Q: What does PBEsol + Boltzmann transport with a constant relaxation time give for Ag2InSc (space group Fm-3m) (r2SCAN-relaxed structure) (remark: the same calculation in r2SCAN missed its lab check on Hall coefficients for a constant mean free path; the mean Hall coefficient's sign depends on the scattering that is assumed)?
A: The 295 K ordinary Hall coeff. (low field, − for electrons, + for holes) is -0.086 ×10⁻¹⁰ m³/C.

Q: What does rev-vdW-DF2 give for BH2N(CH3)2* dissociation into N(CH3)2* and BH2* on Mo(110) (remark: not checked against measurements)?
A: The reaction energy for separately adsorbed reactants and products is 0.37 eV.

Task: estimate the r²SCAN result for a palladium-for-hafnium substitution in monoclinic HfO2 (space group P2_1/c) (N↑ − N↓ equivalent to 1 μB at q = -1 and 0 μB at q = -2, higher-lying local minimum at q = -1) (remark: a lower electronic state was found; the carrier changes its orbital on the way; from an extrapolated curve; such barriers missed their lab check, and real ones can be far lower).
Answer: classical activation energy for electron capture at charge -1, from the CC diagram 0.34 eV

Task: estimate the RPBE result for Ga at the coincidence interface of Cu(111) with Ru(0001) (one solute atom per 0.72 nm², matched at 13:12 surface cells, rotated by 16.1°, Ru strained by -2.7% and -2.7%) (remark: not checked against measurements; an idealized interface, with no sites tried inside the Ru).
Answer: energy change on moving the solute from a substitutional site in bulk Cu to the most stable segregation site -0.32 eV

Q: What does HSE06 ΔSCF on r²SCAN+rVV10 geometries give for a Hf atom (in C13H17HfO; bonded to O and 10 C, and to O of the surface) of the adsorbed product of the step O-H* + Hf(MeCp)2Me(OMe) → O-Hf(MeCp)2(OMe)* + CH4 on (101) surface of α-cristobalite SiO2 with a single-silanol density of 4.9 nm⁻² (θ = 0.61 nm⁻²) (remark: its lab check passed, but had no case like this; its calibration, in a metal, may not carry over; the product may have lower forms; less sure for a transition metal in a compound)?
A: The Hf 4f7/2 XPS peak position on a binding-energy scale zeroed at the adsorbate-free surface's vacuum level and calibrated with one measured line is 21.78 eV.

Task: estimate the optB88-vdW//r²SCAN+rVV10 result for the reaction Ru(dmbd)(CO)2* + H2 → Ru(dmbd)(CO)(H2)* + CO on amorphous TiO2 with 4.1 OH per nm², carrying the product of Ru(dmbd)(CO)3 → Ru(dmbd)(CO)2* + CO (1.46 nm² cell) (remark: not checked against measurements; one patch of a glass that a learned potential made).
Answer: reaction energy to the adsorbed products, relative to the separated reactants 1.27 eV, E(separated products) − E(separated reactants) 1.46 eV and energy required to desorb the gaseous product 0.19 eV

Q: What does HSE06 on r²SCAN geometries give for an In atom (bonded to 6 O at 2.11 to 2.36 Å) in In-Ga-Zn oxide (amorphous, 4:2:3 metal atomic ratio) (defect-free quenched configuration #1) (remark: such values missed their lab check, which had only other elements; a learned potential made the glass)?
A: The C_Q(¹¹⁵In) is -222 MHz.

Task: estimate the HSE06 on r²SCAN geometries result for a Ga atom (neighbours O at 1.86, 1.89, 1.89 and 1.92 Å; H at 1.80 Å; nearest metal Zn at 2.97 Å; 1.8 Å from the defect) at interstitial H (charge -1; as H on metal; nearest metals Ga at 1.8 Å, Zn at 1.8 Å, Zn at 2.0 Å, Ga at 2.7 Å and In at 3.5 Å) in amorphous InGaZnO4 (cooled at 270 K/ps) (remark: such values missed their lab check; a learned potential made the glass; usually not the lowest form at this charge).
Answer: ⁷¹Ga quadrupolar coupling constant C_Q 8.0 MHz and quadrupolar asymmetry parameter ηQ 0.46

Task: estimate the RPBE ΔSCF on r²SCAN+rVV10 geometries result for a C atom (in C9H10O3Ru; bonded to O and Ru, and to 3 Ru of the surface) of reacted tricarbonyl(2,3-dimethylbutadiene)ruthenium (split into C8H10O2Ru (on Ru) and CO (on Ru)) on bare (0001)-oriented ruthenium surface (θ = 0.99 nm⁻²) (remark: not checked against measurements; other products may be lower).
Answer: C 1s core-level shift (CLS), vacuum-referenced by adding the adsorbate-free surface's work function, from the C with bonded neighbors O and Ru in gaseous Ru(dmbd)(CO)3 -2.70 eV

Task: estimate the ωB97X-D3(BJ) result for gaseous ZnEtF⁻ (doublet, anion of: ethylfluorozinc) (remark: the ion is at best metastable).
Answer: zero-point energy 1.756 eV

Task: estimate the HSE06 on r²SCAN+rVV10 geometries result for polar orthorhombic (Pca21) ZrO2 with Y on 6.25% of the cation sites, compensating vacancies on 1.56% of the O sites and uncompensated vacancies on 1.56% of the O sites (stress-free, one quasi-random Zr30Y2O62 cell, uniform polarization reversal with the polar and spacer layers swapping roles).
Answer: calculated bandgap (at the transition state) 1.86 eV

Task: estimate the rev-vdW-DF2 on r²SCAN+rVV10 geometries result for the reaction Ge-O + H2 → Ge-H + H-O of one molecule with one Ge-O bond in non-crystalline GeO2 (average of 3 typical bonds) (remark: barely checked against measurements; a learned potential made the glass; probably about 0.2 eV too low, to judge by coupled cluster on molecules; reducing the cations instead may be far more favourable).
Answer: saddle-point energy (isolated molecule + pristine glass taken as zero) 1.98 eV and E_act with respect to the molecule's most favorable state next to the bond 2.05 eV

Q: What does harmonic transition-state theory on RPBE//rev-vdW-DF2 give for SiClI3_ads → SiClI2_ads + I_ads on silicon-terminated NbSi2(10-12) (remark: the surface itself rearranges)?
A: The log10 of the reverse rate constant in s⁻¹ at 300 °C, per site at unit coverages is -0.7 and the log10 of the reaction probability per gas-surface collision at 300 °C is -9.4.

Q: What does r²SCAN-D4/SMD//B3LYP-D4 give for the Si–O bond-breaking reaction of the HF2⁻ anion with the aluminum silicate cluster Si(OH)3-OAl(OH)2(H2O) in water (3 extra explicit H2O, [etchant] = 1 M, associative pathway) (remark: this method missed its lab check; the change with temperature is unreliable; the metal has fewer neighbors than in many solids, so may react far more easily than its film; the metal may hold too few waters; forms with a further bridge, which can be much lower, were left out)?
A: The log10 of the reaction rate per bond in 1/s from the Eyring equation at 80 °C with 1 M etchant is 4.8.

Task: estimate the PBEsol ΔSCF on r²SCAN+rVV10 geometries result for a surface Pt atom (bonded to O and 9 Pt; 1.1 Å below the surface's top heavy atom; one of 12 alike) of Pt(111) surface with a 1/4 ML (2×2) oxygen overlayer in fcc hollow sites.
Answer: Pt 4f7/2 binding energy (referenced to the Fermi level, calibrated to one measured line) 71.35 eV and Pt 4f7/2 BE shift from the substrate signal 0.29 eV

Q: What does LC-ωPBE-D3(BJ)/SMD//B3LYP-D4 give for the aqueous cleavage of the Si-O bond of Si(OH)3-OCH3 (a cluster model of deposited SiO2) by acid hydrolysis with H3O⁺ (3 extra explicit H2O, [etchant] = 1 M, associative pathway) (remark: this method missed its lab check; probably too high, as the hydronium must stay beside the bond)?
A: The Gibbs free energy of the reactant complex relative to the separated reactants at 25 °C is 26.9 kJ/mol, the free energy of TS1 (Si–O formation with H transfer) relative to the isolated reactants at 25 °C is 69.9 kJ/mol, the ΔG(separated reactants → intermediate adduct) at 25 °C is 58.3 kJ/mol, the G(TS2) − G(separated reactants) for Si–O bond breaking with H transfer at 25 °C is 66.5 kJ/mol and the ΔGPC relative to isolated reactants (T = 25 °C) is 28.0 kJ/mol.

Task: estimate the r²SCAN+rVV10 result for Ir_6 cluster on the clean AlN(10-10) surface (lowest-energy geometry found, no chemical reaction with the support) (remark: this method missed its lab check; a larger cell may hold a lower, longer shape; the flat form isn't level).
Answer: per-atom dissociation energy of the supported cluster into isolated adatoms 1.83 eV, detachment energy of one atom to an isolated adatom 2.81 eV, formation energy per atom relative to the bulk metal 1.91 eV, cohesive energy per atom of the adsorbed cluster, including its bonding to the surface, vs. free atoms (positive = bound) 5.67 eV, E_4 + E_2 − EN (adsorbed clusters, N the total number of atoms) 2.78 eV and E_3 + E_3 − EN (adsorbed clusters, N the total number of atoms) 2.41 eV

Q: What does HSE06 give for a tantalum-for-indium substitution in ordered In0.75Al0.25As (space group P-43m) (atomically ordered alloy)?
A: The highest stable defect charge state is 2 e and the minimum stable charge state is 0.00 e.

Task: estimate the HSE06 result for a silicon monovacancy neighboring a carbon-on-silicon antisite defect in 4H-CSi (space group P6_3mc) (4H polytype, charge -1, spin 3/2, on the hexagonal site of Si and the quasi-cubic site of Si, about Cs symmetry, nucleus: C with 1 C at 1.57 Å and 2 Si at 1.88 to 1.89 Å, with the most spin).
Answer: A(¹³C) principal value (smallest in magnitude) 19.2 MHz, ¹³C hyperfine tensor eigenvalue with the second-largest absolute value 20.2 MHz, largest-magnitude principal value of the ¹³C hyperfine tensor 84.4 MHz and core-polarization contribution to the ¹³C isotropic hyperfine coupling constant -25.1 MHz

Task: estimate the r²SCAN+rVV10 result for Ag single atom + V_S(top) + V_S(bottom), nearest pair, in free-standing 1T-SnS2 monolayer (at its landing site).
Answer: Hirshfeld moment on Ag 0.06 μB and total spin moment of the cell 1 μB

Task: estimate the rev-vdW-DF2 result for PH3 on Rh(111).
Answer: smallest bond length between P of the adsorbate and Rh of the surface 2.22 Å and intramolecular P–H bond length of the adsorbed species 1.42 Å

Q: What does PBE0-D3(BJ) on a saddle from the learned potential OrbMol-v2 give for the gas-phase oxidative addition of HCl to Ni(CO)3 to form NiHCl(CO)3 (remark: not checked against measurements; DFT didn't confirm this saddle)?
A: The saddle-point electronic energy on the singlet PES relative to the reactant asymptote is 63.8 kJ/mol.

Task: estimate the rev-vdW-DF2 result for Pt(CH3)2 adsorbed on Si-terminated PtSi(011) (axes b < a < c) (remark: a pose with a barely broken bond is lower; some starts fell apart, so it may be short-lived).
Answer: net QTAIM charge on the adsorbate -0.57 e, ΔΦ_ads at an area of 1.58 nm² per adsorbate -0.17 eV and highest-frequency harmonic mode of the adsorbate 3047 1/cm

Task: estimate the rev-vdW-DF2 result for SiH2N(CH3)2 adsorbed on Si-terminated Mo3Si(110).
Answer: longest intra-adsorbate Si-H bond length 1.69 Å

Q: What does HSE06 on r²SCAN+rVV10 geometries give for a free-standing (001) slab of polar orthorhombic (Pca21) ZrO2 with 2 cation layers (c as polar axis, positive polar surface functionalized with OH⁻ and negative one with H⁺, areal density 1 per 27 Å² each) (remark: not checked against measurements; it may have no barrier to the lower form; sensitive to the arrangement of H; only metastable; the k-mesh can miss a band edge)?
A: The ionization energy (IE) of the surface toward which the polarization points is 7.44 eV, the ionization energy of the negative polar surface is 7.17 eV, the P+ surface electron affinity is 2.36 eV, the electron affinity of the negative polar surface is 2.08 eV and the calculated bandgap (counting any surface states) is 5.09 eV.

Q: What does r²SCAN give for an O atom (neighbours Ga at 1.86 Å (which has 3 O), Ga at 1.87 Å (4 O), Zn at 2.05 Å (4 O); 2.74 Å from the defect) at an O vacancy (charge +1; the missing O was bonded to 3 Ga; nearest metals Ga at 1.5 Å, Ga at 1.9 Å, Ga at 2.2 Å, Ga at 3.2 Å and Ga at 3.6 Å) in amorphous Ga-Zn oxide (Ga:Zn = 5:1) (remark: a learned potential made the glass; this form is never the stable one in HSE06)?
A: The s-projected atomic spin population (PAW sphere) is 0.008 electrons and the p contribution to the atom's net spin in its projector augmented-wave (PAW) sphere is 0.082 electrons.

Task: estimate the LAK on r²SCAN geometries result for an O atom (neighbours In at 2.05 Å (which has 5 O), In at 2.10 Å (5 O), In at 2.12 Å (4 O); 2.32 Å from the defect) at an O vacancy (charge +1; the missing O was bonded to 3 In; nearest metals In at 1.8 Å, In at 2.1 Å, In at 2.3 Å, In at 3.1 Å and Ga at 3.3 Å) in In-Ga-Zn oxide (amorphous, 2:1:1 metal atomic ratio) (remark: a learned potential made the glass; it may ionize in a larger cell; this form is never the stable one in HSE06).
Answer: s-projected atomic spin population (PAW sphere) 0.009 electrons and p contribution to the atom's net spin in its projector augmented-wave (PAW) sphere 0.036 electrons

Task: estimate the r²SCAN on HSE06 geometries result for a nitrogen monovacancy neighboring a titanium-for-silicon substitution in beta-N4Si3 (charge -3, spin 1, on the N site with 3 Si at a mean 1.74 Å, about Cs symmetry, nucleus: Ti with 3 N at 2.02 to 2.11 Å and 2 Si at 2.48 Å, part of the defect and with the most spin) (remark: the ground state is unsure).
Answer: spin density integrated over the atom's Voronoi cell 1.233 electrons

Task: estimate the HISS result for a substitutional tungsten dopant in c-Si (net magnetization 2 μB (q = 0), 1 μB (q = -1)) (remark: such values missed their lab check).
Answer: emission FWHM at 0 K for hole capture in charge state -1 0.11 eV

Task: estimate the B2GP-PLYP-D3(BJ)//ωB97X-D3(BJ) result for the gas-phase dissociative electron attachment e⁻ + HtBu-amd → CH3C(NH)NC(CH3)3 + tBu⁻ (parent molecule: N,N'-di-tert-butylacetamidine) (remark: not checked against measurements).
Answer: thermochemical onset at 0 K 3.47 eV

Q: What does HSE06 on r²SCAN+rVV10 geometries give for wurtzite Al0.75Sc0.25N doped with 2.08% Y on the cation sites (no applied stress, one quasirandom Al35Sc12YN48 supercell, lowest-energy route found for polarity inversion of 48 f.u., path unconstrained)?
A: The calculated bandgap (at the transition state) is 4.18 eV.

Task: estimate the scalar-relativistic MP2 result for the isolated neutral Cu–Cs diatomic system (most stable electronic state found, E = 0 for the dissociated atoms) (remark: not checked against measurements).
Answer: V(r = 2.4 Å) -0.904 eV